Crystal	Functional	Distance to the nearest Co atom (at the easiest hop's saddle) [Å]	Height above the clean surface's outermost atom (at the easiest hop's saddle) [Å]	Bader charge (at the easiest hop's saddle) [e]	Magnitude of its Hirshfeld spin moment (at the easiest hop's saddle) [μB]
single Co adatom on fcc Co(100)	RPBE	2.22	1.74	0.05	2.15